Computed values

We ran r2SCAN meta-GGA on Al4Cu in P4/nmm, no. 129 and found that its energy width of the hyperbolic regime is 0.00 eV, its C* is 3, its L* colour parameter is 91, its CIE a* is 1, its colour coordinate b* is 2 and its minimum plasma energy over polarizations is 4.60 eV.
When MgBiY3Se3 in Pm-3m, no. 221 is calculated with r2SCAN+rVV10, the energy width of the hyperbolic regime is 0.00 eV, the C* is 22, the L* colour parameter is 41, the CIE a* is 10, the colour coordinate b* is -19 and the minimum plasma energy over polarizations is 4.32 eV.
When Ga3Mg7 in P6_3mc, no. 186 is calculated with r2SCAN meta-GGA, the energy width of the hyperbolic regime is 0.00 eV, the C* is 0.0, the L* colour parameter is 90, the CIE a* is 0.00, the colour coordinate b* is 0.0 and the minimum plasma energy over polarizations is 4.75 eV.
When Bi5MgHo3 in P6_3/mcm, no. 193 is calculated with r2SCAN meta-GGA, the energy width of the hyperbolic regime is 0.00 eV, the C* is 2, the L* colour parameter is 78, the CIE a* is 2, the colour coordinate b* is 2 and the minimum plasma energy over polarizations is 2.45 eV.
We ran r2SCAN meta-GGA on GaPdNa6K2 in P4/nmm, no. 129 and found that its energy width of the hyperbolic regime is 0.00 eV, its C* is 6, its L* colour parameter is 91, its CIE a* is -2, its colour coordinate b* is 6 and its minimum plasma energy over polarizations is 2.78 eV.
We ran r2SCAN meta-GGA on Al14Zn3Ta2Ge in R-3m, no. 166 and found that its energy width of the hyperbolic regime is 0.00 eV, its C* is 1, its L* colour parameter is 93, its CIE a* is 0.00, its colour coordinate b* is 1 and its minimum plasma energy over polarizations is 3.04 eV.
We ran r2SCAN meta-GGA on diplatinum silicide in P-62m, no. 189 and found that its energy width of the hyperbolic regime is 0.11 eV, its C* is 4, its L* colour parameter is 81, its CIE a* is -2, its colour coordinate b* is 3 and its minimum plasma energy over polarizations is 3.66 eV.
We ran r2SCAN meta-GGA on Be5Cu5Pt2 in P4/nmm, no. 129 and found that its energy width of the hyperbolic regime is 0.00 eV, its C* is 15, its L* colour parameter is 91, its CIE a* is 1, its colour coordinate b* is 14 and its minimum plasma energy over polarizations is 6.66 eV.
When La6Sr21O26 in P1, no. 1 is calculated with r2SCAN meta-GGA, the energy width of the hyperbolic regime is 0.00 eV, the C* is 13, the L* colour parameter is 37, the CIE a* is 9, the colour coordinate b* is 9 and the solar absorption efficiency of a flat surface is 71 %.
When Co2AlSi in Fm-3m is calculated with r2SCAN meta-GGA, the energy width of the hyperbolic regime is 0.00 eV, the C* is 7, the L* colour parameter is 67, the CIE a* is -1, the colour coordinate b* is -6 and the minimum plasma energy over polarizations is 5.75 eV.
We ran r2SCAN meta-GGA on Lu6SeS4 in C2/m and found that its energy width of the hyperbolic regime is 0.00 eV, its C* is 17, its L* colour parameter is 81, its CIE a* is -3, its colour coordinate b* is 16 and its minimum plasma energy over polarizations is 2.52 eV.
When ScZrN in P-6m2 is calculated with r2SCAN+rVV10, the energy width of the hyperbolic regime is 0.00 eV, the C* is 6, the L* colour parameter is 77, the CIE a* is -2, the colour coordinate b* is 6 and the minimum plasma energy over polarizations is 1.36 eV.